Calculated properties

Compound; Space group; Case; Functional; Result
rhombohedral titanium tin platinum sulfide (TiSnPtS6); R3, rhombohedral; (0001) in-plane biaxial strain of +1.2%; LDA; mean in-plane stress, positive in tension 1.207 GPa
Ca2IrCuC; P4/mmm; -; HSEsol; volume 19.3 Å³/atom
monoclinic In2Al2NAs3; Cm, monoclinic; -; r²SCAN; "density 5.014 g/cm³; mean distance to the nearest neighbour 2.287 Å; lattice constant a 13.29 Å; lattice constant b 3.870 Å; lattice constant c 6.852 Å; β of the conventional cell 101.1 °"
tetragonal V-Mn-Ir-Ru compound V2MnIr2Ru; I4mm, tetragonal; -; PET-OMat-S (machine-learned potential); formation energy -0.25 eV/atom